Compound  System  Theory  Remark  Result
amorphous Si3N4 with surface densities of 4.3 NH2 and 4.3 NH per nm²  reaction [C9H21NO3Si]H* + Hf(NMe2)4 → [C9H21NO3Si]Hf(NMe2)3* + HNMe2 (Hf(NMe2)4 = tetrakis(dimethylamido)hafnium) at a full inhibitor layer of (3-aminopropyl)triethoxysilane (bound by APTES → SiC9H22NO3* + H*; 1.7 per nm²), less one molecule per cell,, 10 Pa gas pressure, 1.16 nm² cell  transition-state theory on r²SCAN+rVV10  not checked against measurements; its edge-sharing tetrahedra may be unusually reactive; one patch of a glass that a learned potential made; the slab has a lower form; with estimated vibrations  log10(ν / s⁻¹) of the reaction out of the adsorbed state at 250 °C 13.1; log10(k/s⁻¹) from the adsorbed state at 250 °C -2.3
clean (0001) surface of ruthenium  reaction [C4H11O3Si]H* + HfCl4 → [C4H11O3Si]HfCl3* + HCl at a full inhibitor layer of butyltrihydroxysilane (bound by Si(nBu)(OH)3 → SiC4H11O3* + ½ H2; 5.1 per nm²), 10 Pa gas pressure, 1.57 nm² cell  transition-state theory on r²SCAN+rVV10  not checked against measurements; with estimated vibrations  log10(ν / s⁻¹) of the reaction out of the adsorbed state at 250 °C 12.0; log10(k/s⁻¹) from the adsorbed state at 250 °C 0.1
clean (111) surface of copper  reaction [C6H6N]* + AlCl3 → Cl* + [C6H6N]AlCl2 at a full inhibitor layer of aniline (bound by aniline → C6H6N* + ½ H2; 5.4 per nm²), 10 Pa gas pressure, 1.48 nm² cell  transition-state theory on r²SCAN+rVV10  not checked against measurements; a lower path may exist; a surface atom is drawn up, over an unknown barrier; an inhibitor lifts off the surface, over an unknown barrier; from a constrained structure, not a true saddle; includes a rearrangement of the surface; with estimated vibrations  log10(ν / s⁻¹) of the reaction out of the adsorbed state at 250 °C 13.1; log10(k/s⁻¹) from the adsorbed state at 250 °C -14.8
a-SiO2 (4.1 OH/nm²)  reaction [C6H5O]* + MoO2Cl2 → Cl* + [C6H5O]MoO2Cl at a full inhibitor layer of phenol (bound by phenol + OH* → C6H5O* + H2O; 4.1 per nm²), less one molecule per cell,, 10 Pa gas pressure, 1.45 nm² cell  transition-state theory on r²SCAN+rVV10  not checked against measurements; one patch of a glass that a learned potential made; the slab has a lower form; with estimated vibrations  log10(ν / s⁻¹) of the reaction out of the adsorbed state at 400 °C 11.7; log10(k/s⁻¹) from the adsorbed state at 400 °C -1.3
bare TaN(100), cubic phase, distorted  reaction HfCp(OMe)3 → Hf(C5H5)(OMe)2* + OMe* (HfCp(OMe)3 = (cyclopentadienyl)trimethoxohafnium), 10 Pa gas pressure, 1.54 nm² cell  transition-state theory on r²SCAN+rVV10  this method missed its lab check on sticking probabilities; a structure isn't fully relaxed; the ideal slab's distortion is peculiar to this cell; with estimated vibrations  log10(ν / s⁻¹) of the reaction out of the adsorbed state at 250 °C 12.6; log10(k/s⁻¹) from the adsorbed state at 250 °C -5.2
Si(100)-2×1 fully covered by H–Si–Si–NH2 dimers with the same orientation along the row  reaction N-H* + MoCl5 → N-MoCl4* + HCl at a full inhibitor layer of butanethiol (bound by BuSH + NH2* → C4H9S* + NH3; 3.4 per nm²), less one molecule per cell,, 10 Pa gas pressure, 1.18 nm² cell  transition-state theory on r²SCAN+rVV10  not checked against measurements; from a constrained structure, not a true saddle; the products lie above the transition state; with estimated vibrations  log10(ν / s⁻¹) of the reaction out of the adsorbed state at 400 °C 11.7; log10(k/s⁻¹) from the adsorbed state at 400 °C 5.9
clean (111) surface of rhodium  reaction MoCl5 → MoCl4* + Cl* at a full inhibitor layer of butanethiol (bound by BuSH → C4H9S* + ½ H2; 7.0 per nm²), 10 Pa gas pressure, 0.99 nm² cell  transition-state theory on r²SCAN+rVV10  not checked against measurements; a structure isn't fully relaxed; a surface atom is drawn up, over an unknown barrier; from a constrained structure, not a true saddle; r2SCAN+rVV10's magnetism here may be an artefact; the adsorbed precursor is ionized, so this holds only at about one per cell; with estimated vibrations  log10(ν / s⁻¹) of the reaction out of the adsorbed state at 400 °C 11.6; log10(k/s⁻¹) from the adsorbed state at 400 °C -22.5
bare W(110)  reaction [C4H9S]* + Ru(tmm)(CO)3 → [C4H9S]Ru(tmm)(CO)2* + CO (Ru(tmm)(CO)3 = tricarbonyl(trimethylenemethane)ruthenium) at a full inhibitor layer of butanethiol (bound by BuSH → C4H9S* + ½ H2; 6.1 per nm²), less one molecule per cell,, 1.48 nm² cell, gas at 10 Pa  transition-state theory on r²SCAN+rVV10  not checked against measurements; from a constrained structure, not a true saddle; the reference layer relaxed to a lower form; the top may be a constrained point on the way into the layer; with estimated vibrations  log10(ν / s⁻¹) of the reaction out of the adsorbed state at 250 °C 12.1; log10(k/s⁻¹) from the adsorbed state at 250 °C -9.8
pristine TiN(100)  reaction AlH3(NMe3) → AlH3* + NMe3* (AlH3(NMe3) = trihydrido(trimethylamine)aluminium) at a full inhibitor layer of aniline (bound by aniline → C6H6N* + ½ H2; 4.5 per nm²), 10 Pa gas pressure, 1.78 nm² cell  transition-state theory on r²SCAN+rVV10  not checked against measurements; a higher saddle may lie on the way; from a constrained structure, not a true saddle; its electronic state is in doubt; the inhibitors move aside, over an unknown barrier; with estimated vibrations  log10(ν / s⁻¹) of the reaction out of the adsorbed state at 250 °C 12.5; log10(k/s⁻¹) from the adsorbed state at 250 °C -9.9
amorphous Ta2O5 with 4.7 OH/nm² after O-H* + Mo(C6H6)2 → O-Mo(C6H6)(C6H6·H)*  reaction Mo(C6H6)(C6H6·H)* + H2 → MoH(C6H6)(C6H6·H)* + H* (with that H on an atom that held the fragment), 10 Pa gas pressure, 1.27 nm² cell  transition-state theory on r²SCAN+rVV10  not checked against measurements; a lower path may exist; one patch of a glass that a learned potential made; the slab has a lower form; with estimated vibrations  log10(ν / s⁻¹) of the reaction out of the adsorbed state at 250 °C 11.5; log10(k/s⁻¹) from the adsorbed state at 250 °C -1.0
hydroxylated monoclinic ZrO2(-111), with 4.5 bridging OH per nm², carrying the product of O-H* + MoO2(acac)2 → O-MoO2(acac)* + Hacac  reaction MoO2(acac)* + H2 → MoHO(OH)(acac)*, 10 Pa gas pressure, 1.33 nm² cell  transition-state theory on r²SCAN+rVV10  not checked against measurements; with estimated vibrations  log10(ν / s⁻¹) of the reaction out of the adsorbed state at 250 °C 11.5; log10(k/s⁻¹) from the adsorbed state at 250 °C -2.2
hydroxylated wurtzite ZnO(0001) (5.6 bridging OH/nm²)  reaction Ru(tmm)(CO)3 → Ru(tmm)(CO)2* + CO (Ru(tmm)(CO)3 = tricarbonyl(trimethylenemethane)ruthenium) at a full inhibitor layer of (dimethylamino)trimethylsilane (bound by SiMe3(NMe2) + H* → SiC3H9* + C2H7N; 2.8 per nm²), less one molecule per cell,, 10 Pa gas pressure, 1.44 nm² cell  transition-state theory on r²SCAN+rVV10  not checked against measurements; from a constrained structure, not a true saddle; the polar slab has an unscreened field; with estimated vibrations  log10(ν / s⁻¹) of the reaction out of the adsorbed state at 250 °C 12.5; log10(k/s⁻¹) from the adsorbed state at 250 °C -3.8
amorphous HfO2 with 6.7 OH per nm²  reaction O-H* + LaCp3 → O-La(C5H5)2* + CpH (LaCp3 = tris(cyclopentadienyl)lanthanum) at a full inhibitor layer of aniline (bound by aniline + OH* → C6H6N* + H2O; 4.2 per nm²), less one molecule per cell,, 1.19 nm² cell, gas at 10 Pa  transition-state theory on r²SCAN+rVV10  not checked against measurements; a surface atom is drawn up, over an unknown barrier; an unconfirmed saddle; one patch of a glass that a learned potential made; with estimated vibrations  log10(ν / s⁻¹) of the reaction out of the adsorbed state at 250 °C 13.7; log10(k/s⁻¹) from the adsorbed state at 250 °C -7.1
(110)-oriented Mo with a (2×1) superstructure of O in threefold hollows (one O per two surface Mo atoms)  reaction HfCp(NMe2)3 → Hf(C5H5)(NMe2)2* + NMe2* (HfCp(NMe2)3 = (cyclopentadienyl)tris(dimethylamido)hafnium), 10 Pa gas pressure, 1.12 nm² cell  transition-state theory on r²SCAN+rVV10  this method missed its lab check on sticking probabilities; a higher saddle may lie on the way; crowded by its periodic images  log10(ν / s⁻¹) of the reaction out of the adsorbed state at 250 °C 14.7
clean (111) surface of platinum  reaction MoO2(acac)2 → MoO(acac)2* + O* (MoO2(acac)2 = bis(acetylacetonato)dioxomolybdenum), 10 Pa gas pressure, 1.67 nm² cell  transition-state theory on r²SCAN+rVV10  this method missed its lab check on sticking probabilities; a higher saddle may lie on the way; an unconfirmed saddle; its electronic state is in doubt; with estimated vibrations  log10(ν / s⁻¹) of the reaction out of the adsorbed state at 250 °C 16.0; log10(k/s⁻¹) from the adsorbed state at 250 °C 3.5
Co native oxide surface model: wurtzite CoO(0001), 5.7 OH/nm², all bridging  reaction O-H* + Ru(tmm)(CO)3 → O-Ru(CO)3(tmm·H)* (Ru(tmm)(CO)3 = tricarbonyl(trimethylenemethane)ruthenium) at a full inhibitor layer of aniline (bound by aniline + OH* → C6H6N* + H2O; 3.6 per nm²), less one molecule per cell,, 10 Pa gas pressure, 1.40 nm² cell  transition-state theory on r²SCAN+rVV10  not checked against measurements; a higher saddle may lie on the way; an unconfirmed saddle; with estimated vibrations  log10(ν / s⁻¹) of the reaction out of the adsorbed state at 250 °C 12.9; log10(k/s⁻¹) from the adsorbed state at 250 °C 3.0